Calculated properties

With r2SCAN molecular dynamics, we obtain for the recoil ejection of HfCl3 from the surface of amorphous HfO2 with 6.7 OH per nm², then modified (added HCl: 5.0 per nm²) (outward-normal kick to the whole HfCl3 group incl. shared ligands, 4 Hf-O and 1 Cl-Hf bonds to the surface, Hf 1.85 Å below the highest atom, 1.19 nm² cell, 0 K, one trajectory, 8.154 eV recoil, departing fragment = kicked atoms plus ligands that stayed on them, minus any that broke away) (remark: may be off, as the trajectory didn't conserve energy well; a learned potential made the glass) a normal kinetic energy of the departing fragment at 360.56 fs of 0.36 eV and a normal kinetic energy of the departing fragment at 455.29 fs of 0.39 eV.